DFT results

orthorhombic SiSe2 in Ibam, Cu_Si defect, 1/12 substitution | r²SCAN+D3(BJ)-ATM (remark: doubtful: it includes the strain energy of another functional's geometry) | substitution energy 3.07 eV
InGaAsSb in Pmn2_1, Ge_Ga defect, 1/8 substitution | PET-MAD-S 1.6 (machine-learned potential) | substitution energy 1.02 eV